Simulation summary

Within PW6B95-D3(BJ)//ωB97X-D3(BJ), the gas-phase oxidative addition IrCp(CO) + HI → IrHCpI(CO) (remark: the same calculation in ωB97M-V missed its lab check on transition metals' reaction enthalpies; strong spin-orbit coupling is left out) is found to have a molar reaction enthalpy Δ_rH at T = 298 K of -280.5 kJ mol⁻¹.

the gas-phase dissociation RuOCl3⁺ → RuOCl2 + Cl⁺ was studied in ωB97M-V//ωB97X-D3(BJ) (remark: not checked against measurements; a ground state's spin is unsure), where its dissociation energy at 0 K equals 5.13 eV.

Within PBEsol on HSE06 geometries, H in an interstitial position (H_i) in periclase (MgO) (charge 0, spin 1/2, about Td symmetry, nucleus: H with 4 Mg at 1.86 to 1.87 Å and 4 O at 1.92 to 1.93 Å, part of the defect and with the most spin) (remark: this charge is never the stable one) is found to have an A_iso(¹H) of 1046 MHz, an axial component b of the ¹H hyperfine tensor (with A∥ = a + 2b) of 0.00 MHz and a Voronoi spin population of the atom of 0.456 electrons.

The reaction Ru(C6H6)(chd) → Ru(chd)* + C6H6* (Ru(C6H6)(chd) = (benzene)(1,3-cyclohexadiene)ruthenium) at a full inhibitor layer of aniline (bound by aniline → C6H6N* + ½ H2; 4.5 per nm²), less one molecule per cell, on pristine TiN(100) (supercell area 1.78 nm², p_gas = 10 Pa) was studied in transition-state theory on optB88-vdW//r2SCAN+rVV10 (remark: not checked against measurements; from a constrained structure, not a true saddle; its electronic state is in doubt; with estimated vibrations), where its log k (base 10, k in s⁻¹) for the surface reaction from the adsorbed state at 250 °C equals -16.4.

Within ωB97M-V//ωB97X-D3(BJ), the gas-phase dissociation Se(vinyl)⁻ → Se + C2H3⁻ (remark: not checked against measurements) is found to have a dissociation energy at 0 K of 4.50 eV.

Within scalar-relativistic CCSD(T), the As–Ir pair (neutral atoms, isolated) (classical trajectories on the repulsive branch of the lowest potential curve found, at the stated c.m. energy) (remark: not checked against measurements) is found to have a diffusion cross-section Q⁽¹⁾ at E = 100 eV of 4.69 Å², a diffusion cross-section Q⁽¹⁾ at E = 300 eV of 3.09 Å², a diffusion cross-section Q⁽¹⁾ at E = 1000 eV of 1.75 Å² and a diffusion cross-section Q⁽¹⁾ at E = 3000 eV of 0.975 Å².

the gas-phase reaction TiCp(NMe2)3 + H2 → TiCpH(NMe2)2 + HNMe2 was studied in ωB97M-V//PBE0-D3(BJ) (remark: not checked against measurements), where its ΔH(298 K) of reaction equals 59.1 kJ mol⁻¹, its Gibbs energy change on reaction at 298 K and 1 bar equals 43 kJ mol⁻¹, its Gibbs energy change on reaction at 500 K and 1 bar equals 31 kJ mol⁻¹ and its Gibbs energy change on reaction at 700 K and 1 bar equals 21 kJ mol⁻¹.

Within rev-vdW-DF2//r2SCAN+rVV10, Si2Cl6 adsorbed on bare bixbyite In2O3(111) (coverage 0.56 per nm², intact) (remark: not checked against measurements; at best metastable, as a reacted form is lower in r2SCAN+rVV10) is found to have an E_slab+ads − E_slab − E_ads,free of -0.77 eV.

the elementary step Al(CH3)3Cl* + Rh(PF3)2* → Rh(CH3)(PF3)2* + Al(CH3)2Cl* on Al/Rh-terminated RhAl(110) was studied in harmonic transition-state theory on r2SCAN+rVV10//rev-vdW-DF2 (remark: the same calculation in rev-vdW-DF2 missed its lab check on barriers; a pose with a barely broken bond is lower; only an estimate, as no saddle converged; further bonds break past the saddle), where its 200 °C forward rate constant per site at unit coverages, log10(k/s⁻¹) equals -1.3, its 300 °C forward rate constant per site at unit coverages, log10(k/s⁻¹) equals 1.2 and its 400 °C forward rate constant per site at unit coverages, log10(k/s⁻¹) equals 3.0.

perovskite-type SrTiO3 in which calcium replaces 4 of the strontium atoms in 8 formula units (one quasi-random cell, (001) film at -1% biaxial strain, space group Pm, pseudocubic axes a ≤ b, single domain at 0 K and fixed strain) was studied in DFT (LDA) (remark: the same calculation in r2SCAN+rVV10 missed its lab check; the perovskite cell's tilts and polarity may come from its cation order; for one orientation of the dopants; the cell is polar, so this may be a frozen ferroelectric's response; omits the quantum motion that keeps real SrTiO3 non-polar), where its ⟨ε_s⟩ equals 108, its static dielectric constant ε_s normal to the film plane equals 80.7, its static κ along the a axis equals 120, its static dielectric constant along b equals 124 and its static permittivity parallel to the c axis equals 80.7.

Within optB88-vdW//rev-vdW-DF2, AlFI2 adsorbed on Al-terminated Al3Ta(110) (remark: the same calculation in rev-vdW-DF2 missed its lab check) is found to have a chemisorption or physisorption energy (negative if bound) of -2.63 eV and a formation energy taking Al(s), HF(g), HI(g) and H2(g) as the reference states of -5.94 eV.

Within DFT (r2SCAN), H in an interstitial position complexed with a C dopant on a S site (H_i–C_S) in 2H-WS2 (2H polytype, at the measured lattice, charge -1, C3v symmetry, local vibrational mode: the 2nd highest of 4, a bend or wag of H across its bond to C, 2-fold degenerate) is found to have a Δω_harm (¹²C→¹³C at defect C) of -3.6 cm^-1.